RPBE on r2SCAN geometries run on CuAu (P4/mmm), (100) antiphase boundary, 1/2[011] translation across the fault plane (remark: the same calculation in r2SCAN missed its lab check) finished: planar fault energy = 60.9 mJ/m²
HISS + transition-state theory with a kT/h prefactor run on oxygen vacancy (V_O) close to the interface between amorphous Al2O3 and amorphous In3GaZn2O8, 1.3 Å into the amorphous Al2O3 from interface 1, total charge +2, reaction: H in the O vacancy + H on a nearby anion → the vacancy + H2 (remark: one path at one site in one model; an end point may not be fully relaxed; may include a change elsewhere in the stack; not checked against measurements) finished: log10 of the backward rate constant in s⁻¹, including ZPE correction, at 125 °C = 7.5, log10 of the backward rate constant in s⁻¹, including ZPE correction, at 400 °C = 10.0
B2GP-PLYP-D3(BJ)//ωB97X-D3(BJ) run on PF3⁺ + Au + 2e⁻ fragmentation channel of gas-phase Au(PF3) under electron ionization (remark: not checked against measurements) finished: reaction threshold energy from thermochemistry at 0 K = 12.05 eV
LDA run on wurtzite AlN with Ca on 16.7% of the cation sites and Si on 16.7% of the cation sites, (0001) film at -2% biaxial strain, one quasi-random Al32Ca8Si8N48 cell (remark: not checked against measurements) finished: √(C33^D/ρ) = 10.00 km/s
LAK on r2SCAN geometries run on amorphous In-Ga-O with In:Ga = 1:2, Ga atom (bonded to 5 O; to 4 O without the defect; 2.71 Å from the defect) at interstitial H (charge +1; as a hydroxyl; nearest metals Ga at 2.3 Å, In at 2.5 Å, In at 2.5 Å, Ga at 2.7 Å and Ga at 2.9 Å) (remark: such values missed their lab check; a learned potential made the glass) finished: ⁷¹Ga quadrupolar coupling constant C_Q = -18.4 MHz
HSE06 run on bixbyite indium oxide, titanium–vacancy complex (Ti_In–Vac_In), charge -1, spin 1/2, on the In site with 6 O at a mean 2.18 Å and the In site with 6 O at a mean 2.19 Å, about C1 symmetry, nucleus: In with 6 O at 2.13 to 2.23 Å, 4.7 Å from the atom with the most spin (remark: this charge is never the stable one; the isotropic part lacks core polarization) finished: smallest-magnitude principal value of the ¹¹⁵In hyperfine tensor = -17.3 MHz, A(¹¹⁵In) principal value (second largest in magnitude) = -20.1 MHz, ¹¹⁵In hyperfine A-tensor eigenvalue with the largest absolute value = -20.3 MHz
r2SCAN on HSE06 geometries run on diamond cubic silicon (Fd-3m), boron interstitial (B_i), charge 0, spin 1/2, about Cs symmetry, nucleus: Si with 4 Si at 2.35 to 2.36 Å, 5.61 Å from the atom with the most spin, mean of 2 alike (remark: this charge is never the stable one; the isotropic part lacks core polarization) finished: ²⁹Si Fermi contact term = -24.3 MHz, anisotropic ²⁹Si hyperfine constant b (A∥ = a + 2b) = -2.33 MHz
r2SCAN+rVV10 run on a free-standing (-101) film of 8 cation layers cut from monoclinic (P21/c) Hf0.5Zr0.5O2, Hf and Zr in alternate planes, with 1 × (O replaced by 2 F) on each face per 35 Å² cell (remark: not checked against measurements) finished: effective coordination number (ECN) in cation layer 1 from the surface, top and bottom averaged = 5.6, effective coordination number (ECN) in cation layer 2 from the surface, top and bottom averaged = 6.7, effective coordination number (ECN) in cation layer 3 from the surface, top and bottom averaged = 6.7, effective coordination number (ECN) in cation layer 4 from the surface, top and bottom averaged = 6.7
DD-PBE0 on HSE06 geometries run on monoclinic HfO2 (P21/c), C on O's site next to F on O's site, charge +2, spin 1/2, on the O site with 3 Hf at a mean 2.08 Å and the O site with 3 Hf at a mean 2.08 Å, about C1 symmetry, nucleus: C with 1 O at 1.45 Å and 2 Hf at 2.18 to 2.20 Å, part of the defect and with the most spin finished: ¹³C Fermi contact term a = 94.0 MHz, dipolar ¹³C hyperfine coupling constant T (A∥ = a_iso + 2T) = 63.8 MHz, Voronoi spin population of the atom = 0.721 electrons
DLPNO-CCSD(T)/CBS//B3LYP-D4 plus ωB97M-V/SMD solvation run on Si nitride Si-N bond cleavage by F⁻ (Si(OH)2F-NHSiH3 cluster, water as solvent), 3 extra explicit H2O, [etchant] = 1 M, associative pathway (remark: this method missed its lab check; the change with temperature is unreliable; ωB97M-V's Si-N barriers are far below those from measured etch rates) finished: common logarithm of the transition-state theory (TST) rate per bond per second in 1 molar etchant at 80 °C = 1.8
ωB97M-V//ωB97X-D3(BJ) run on the gas-phase dissociative ionization e⁻ + Cu(OEt) → Cu⁺ + OEt + 2 e⁻ (remark: not checked against measurements; a structure keeps a stray imaginary mode) finished: reaction threshold energy from thermochemistry at 0 K = 10.18 eV
transition-state theory on optB88-vdW//r2SCAN+rVV10 run on disordered RuO2 layer on Ru(0001), with 3.8 OH per nm² (a model of ruthenium's native oxide), MoCl5 adsorbed, 1.57 nm² cell (remark: not checked against measurements; includes a change of the surface's moments; includes a rearrangement of the surface; its electronic state is in doubt; one patch of a glass that a learned potential made) finished: Arrhenius parameter Ea of molecular desorption at 250 °C = 2.28 eV, 150 °C rate constant for desorption as the intact molecule, as log10(k/s⁻¹) = -8.8, 250 °C rate constant for desorption as the intact molecule, as log10(k/s⁻¹) = -3.6, 350 °C rate constant for desorption as the intact molecule, as log10(k/s⁻¹) = -0.1, 450 °C rate constant for desorption as the intact molecule, as log10(k/s⁻¹) = 2.5
LAK on r2SCAN geometries run on amorphous Ga2O3, O atom (bonded to 3 Ga; 3.73 Å from the defect) at an O vacancy (charge +2; the missing O was bonded to 3 Ga; nearest metals Ga at 1.9 Å, Ga at 2.1 Å, Ga at 2.3 Å, Ga at 3.0 Å and Ga at 3.1 Å) (remark: such values missed their lab check; a learned potential made the glass; includes a lasting rearrangement of the glass) finished: oxygen-17 quadrupolar coupling C_Q = 4.85 MHz
harmonic transition-state theory on rev-vdW-DF2 run on N2(ads) → 2 N(ads) on Ir(211) (remark: this method missed its lab check on barriers; a much lower path may exist) finished: base-10 logarithm of the forward reaction rate constant in s⁻¹ at 200 °C = -3.9, base-10 logarithm of the forward reaction rate constant in s⁻¹ at 300 °C = -1.3, base-10 logarithm of the forward reaction rate constant in s⁻¹ at 400 °C = 0.6, log10 of the reverse rate constant in s⁻¹ at 300 °C, per site at unit coverages = -3.0, log10 of the reactive sticking probability at 300 °C = -8.3
optB88-vdW//r2SCAN+rVV10 run on TiN(111), with a full layer of NH in the places of the next N, reaction N-H* + RuO4 → N-RuO3(OH)*, 0.93 nm² cell (remark: not checked against measurements; a structure isn't fully relaxed; other bonds change too) finished: reaction energy with the products still adsorbed and the surface annealed, referenced to the separated reactants = -2.72 eV
r²SCAN run on N on O's site in amorphous In-Ga oxide (In:Ga = 1:5), at an O site originally bonded to Ga at 1.82 Å, Ga at 1.85 Å, In at 2.13 Å (remark: a learned potential made the glass; not checked against measurements, and a related check on crystals missed; a single hole may be bound too weakly; one site in one model) finished: correlation energy U = 0.67 eV
r²SCAN run on molybdenum disilicide(111) slab (I4/mmm), C11b structure, 16.3 Å slab, Si-terminated on both sides, cleaved at the 0.37 Å interlayer spacing, relaxed in a 1×1 cell, Si atom 0.87 Å below the topmost atom finished: out-of-plane displacement Δz from the bulk site (positive outward) = -0.07 Å, lateral atomic relaxation from the bulk-truncated position = 0.03 Å, QTAIM atomic charge = -0.19 e, nearest-neighbour Si-Si distance = 2.374 Å
ωB97M-V//ωB97X-D3(BJ) run on gaseous BeS, name: beryllium monosulfide finished: Be 2s character of the added electron's orbital in the geometry-optimised anion = 60 %, S 3p character of the added electron's orbital in the geometry-optimised anion = 15 %, fraction of the relaxed anion's excess-electron orbital outside the occupied free-atom shells = 22 %, √⟨r²⟩ of the excess-electron orbital at the anion's equilibrium structure = 1.9 Å
HSE06 (relaxed in HSE06) run on O at an interstitial site in a-InGaZnO4, at a site where it rests at charge 0 as a peroxide ion, with O bonded to Ga at 1.86 Å, and O bonded to Zn at 2.01 Å, In at 2.15 Å (remark: a learned potential made the glass; not checked against measurements, and a related check on crystals missed; one site in one model) finished: correlation energy U = -0.88 eV
ωB97M-V/SMD//B3LYP-D4 run on the aqueous cleavage of the Si-N bond of Si(NH2)3-NH2 (a cluster model of silicon nitride) by H2O2 (keeping its O-O bond), 3 further explicit waters, etchant at 1 mol/L, associative path (remark: this method missed its lab check; the change with temperature is unreliable; ωB97M-V's Si-N barriers are far below those from measured etch rates) finished: Gibbs free energy barrier at 80 °C (largest rise from the reactants or any preceding minimum) = 60.9 kJ mol⁻¹, common logarithm of the transition-state theory (TST) rate per bond per second in 1 molar etchant at 80 °C = 3.9
PBEsol ΔSCF on r2SCAN+rVV10 geometries run on clean Mo(110) surface, surface Mo atom (bonded to 10 Mo, and to F of the adsorbate; level with the adsorbate-free surface's top heavy atom; one of 4 alike) beside reacted F2 (split into 2 × F (on Mo)), adsorbate coverage of 0.89 per nm² (remark: its lab check passed, but had no case like this; other products may be lower) finished: EB(Mo 3d5/2) (EF = 0, calibrated to one experimental line) = 227.86 eV, Mo 3d5/2 relative binding energy (substrate line set to zero) = -0.04 eV
dielectric-dependent r2SCAN hybrid on r2SCAN geometries run on zinc telluride (F-43m), vacancy-type Frank partial dislocation, b = 1/3⟨111⟩, line direction ⟨110⟩, stacking fault on (111), lowest-energy core structure found, dislocation dipole array with core separation 20 Å (remark: not checked against measurements; a split core, whose energy depends on the cell) finished: average line energy of the Te- and Zn-terminated dislocation cores, sum of core, elastic strain and fault terms = 0.744 eV/Å
r²SCAN run on rock salt AlN with Y on 16.7% of the cation sites, stress-free, one quasi-random Al40Y8N48 cell (remark: not checked against measurements) finished: cell parameter a = 4.236 Å
LAK on r2SCAN geometries run on amorphous Ga-Zn-O with Ga:Zn = 5:1, O atom (bonded to 2 Ga and 1 Zn; 3.43 Å from the defect) at interstitial H (charge -1; as a hydroxyl; nearest metals Ga at 2.6 Å, Zn at 2.7 Å, Ga at 3.1 Å, Ga at 3.2 Å and Ga at 3.3 Å) (remark: such values missed their lab check; a learned potential made the glass; metals trap two of the electrons, and in HSE06 such forms are almost never as stable as charge +1; includes a lasting rearrangement of the glass) finished: oxygen-17 quadrupolar coupling C_Q = 3.52 MHz
RPBE//rev-vdW-DF2 run on cyclo[C(CHCH2)CCHCHCH] adsorbed on Ru(10-15) (remark: the same calculation in rev-vdW-DF2 missed its lab check) finished: reaction energy of formation from gaseous CH4 and gaseous H2 = 7.94 eV
HSE06 run on 2H-aluminum nitride, carbon–vacancy complex (C_N–Vac_Al), most favourable atomic arrangement for each defect charge (remark: the pair may not be bound; its two charges lie on unlike sites or axes; not checked against measurements) finished: triple acceptor level (-3/-2) above Ev = 3.18 eV, shift per unit pressure of the (-2/-3) defect level measured from the valence band edge, ET − EV = 21 meV/GPa, linear pressure coefficient of E_CBM − ε(-2/-3) = 23 meV/GPa
r2SCAN-D4//ωB97X-D3(BJ) run on gas-phase dissociative ionization e⁻ + SnCl2(OMe2) → SnCl2 + Me2O⁺ + 2 e⁻ (remark: not checked against measurements) finished: reaction threshold energy from thermochemistry at 0 K = 10.21 eV
r2SCAN+rVV10 run on amorphous Si3N4 with 4.3 NH2 and 4.3 NH per nm², reaction N-[C2H6ClSi]* + HfCl4 → N-HfCl3* + [C2H6ClSi]Cl at a full inhibitor layer of dichlorodimethylsilane (bound by SiMe2Cl2 + H* → SiC2H6Cl* + HCl; 2.6 per nm²), less one molecule per cell,, 1.16 nm² cell (remark: not checked against measurements; its edge-sharing tetrahedra may be unusually reactive; one patch of a glass that a learned potential made; the slab has a lower form) finished: E(separated products) − E(separated reactants) = 0.46 eV
LAK + Landauer transport run on fcc Cu(111) / Lu-terminated CrB-type LuSi(010) junction, stacking listed from the bottom, 6:2 coincidence supercell, up to 3% strain, close-packed rows aligned (remark: the same calculation in r2SCAN missed its lab check on sharp joins of pure metals; an idealized interface) finished: AR = 3.08 fΩ m², mean electron reflectivity seen from the lower Cu = 82.8 %, average electron reflection probability on incidence from the upper LuSi = 35.4 %, area-normalised Landauer conductance, G/A = 0.1920 ×10¹⁵ S/m²
r2SCAN+rVV10 run on polar orthorhombic (Pca21) Hf0.5Zr0.5O2, (111) film at +3% biaxial strain, one quasi-random Hf16Zr16O64 cell, uniform polarization reversal with oxygen crossing the cation planes, through Pbcm finished: transition-state volume per cation = 34.05 Å^3, calculated VBM–CBM gap (at the transition state) = 4.55 eV
rev-vdW-DF2 run on decomposition of chemisorbed or physisorbed CH3N(CH2)CH2 to surface-bound CH3N(CH)CH2 and H on Al/Rh-terminated RhAl(110) (remark: not checked against measurements) finished: surface reaction energy ΔE, each adsorbate in its own cell = 0.08 eV
scalar-relativistic CCSD(T) run on sulfur–iodine neutral-atom pair in isolation, lowest-lying state found, measured from the free-atom dissociation limit (remark: not checked against measurements) finished: energy relative to the separated atoms at R = 1.6 Å = 11.30 eV, energy relative to the separated atoms at R = 1.8 Å = 2.584 eV, energy relative to the separated atoms at R = 2 Å = -0.931 eV, energy relative to the separated atoms at R = 2.2 Å = -2.067 eV